Simulation summary

O2/Nb(110) system at 1/4 ML O precoverage | r2SCAN (our DFT code) | O2 dissociation barrier: 0.00 eV | ΔE for dissociative adsorption of O2: -9.82 eV | work function before O2 adsorption: 4.38 eV
O2 on adsorbate-free Rh(111) | the mean of r2SCAN and BEEF-vdW | O2 dissociation barrier: 0.00 eV | ΔE for dissociative adsorption of O2: -3.86 eV
O2 on 1 ML Ru/Tc(0001) at an oxygen coverage of 3/4 ML | the mean of r2SCAN and BEEF-vdW | O2 dissociation barrier: 0.32 eV | ΔE for dissociative adsorption of O2: -3.43 eV | work function before O2 adsorption: 6.42 eV
O2 on V(110), with oxygen at 3/8 ML, away from the pair | BEEF-vdW (VASP, free layers: 2, layers: 4) | O2 dissociation barrier: 0.00 eV | ΔE for dissociative adsorption of O2: -8.49 eV | work function before O2 adsorption: 5.12 eV
O2 on Ti(0001), bare | the mean of r2SCAN and BEEF-vdW | O2 dissociation barrier: 0.00 eV | ΔE for dissociative adsorption of O2: -12.06 eV | work function before O2 adsorption: 4.53 eV
O2 on 1 ML Rh/Pt(111) at an oxygen coverage of 3/4 ML | r2SCAN (our DFT code, free layers: 2, k points: 12, layers: 4) | O2 dissociation barrier: 0.28 eV | ΔE for dissociative adsorption of O2: -3.38 eV | work function before O2 adsorption: 6.54 eV
O2 on adsorbate-free Os(0001) | PET-MAD (a learned potential) | O2 dissociation barrier: 0.00 eV | ΔE for dissociative adsorption of O2: -6.87 eV
O2 on Ir(111) with 3/8 ML of preadsorbed O next to the pair | the mean of r2SCAN and BEEF-vdW | O2 dissociation barrier: 0.25 eV | ΔE for dissociative adsorption of O2: -1.69 eV | work function before O2 adsorption: 6.06 eV
O2 on adsorbate-free Cu(111) | the mean of r2SCAN and BEEF-vdW | O2 dissociation barrier: 0.00 eV | ΔE for dissociative adsorption of O2: -2.83 eV | work function before O2 adsorption: 4.88 eV
O2 on Mo(110) with 3/8 ML of preadsorbed O away from the pair | r2SCAN (VASP) | O2 dissociation barrier: 0.00 eV | ΔE for dissociative adsorption of O2: -7.24 eV | work function before O2 adsorption: 5.08 eV
O2 on an O-precovered, Ir(111)-supported Pt monolayer (3/8 ML O, remote from the pair) | BEEF-vdW (VASP, free layers: 2, k points: 12, layers: 4, spin orbit: False) | O2 dissociation barrier: 1.11 eV | ΔE for dissociative adsorption of O2: 0.87 eV | work function before O2 adsorption: 6.38 eV
O2 on 1 ML Pd/Ru(0001) at an oxygen coverage of 1/4 ML | r2SCAN (VASP) | O2 dissociation barrier: 0.66 eV | ΔE for dissociative adsorption of O2: -0.24 eV | work function before O2 adsorption: 5.95 eV
O2 on Pt(111) at +3% strain, with oxygen at 3/4 ML | BEEF-vdW (Quantum ESPRESSO, free layers: 2, k points: 12, layers: 4) | O2 dissociation barrier: 1.41 eV | ΔE for dissociative adsorption of O2: 0.69 eV | work function before O2 adsorption: 6.68 eV